Computed values

DFT-PBEsol run on AuNi4 in Immm, no. 71 finished: calculated energy gap = 0.00 eV
TPSS run on HfTiAl in P6_3/mmc, no. 194 finished: DOS near E_F (about ±0.2 eV) = 1.081 states/eV per atom
WC run on gamma-CsPbI3 finished: calculated energy gap = 2.40 eV
rVV10 run on C22H12S2 in P2_1, no. 4, +4.5% [010]/[100] shear strain finished: shear stress = 0.265 GPa
PBEsol+D3(BJ) run on SO2 in Aea2, no. 41 finished: electron effective mass m* = 3.12 mₑ
PET-OMat-S (machine-learned potential) run on CrWCo10 in Cm, no. 8 finished: volume per atom = 11.2 Å3/atom
DFT-HSE06 run on Ag3AuCd2O8 in P-1, no. 2, ε_biax = -1.2% in the (010) plane finished: calculated energy gap = 2.10 eV
DFT-PBEsol run on Rb3K2LiP2 in R-3m, no. 166 finished: formation energy from the elements = -0.27 eV per atom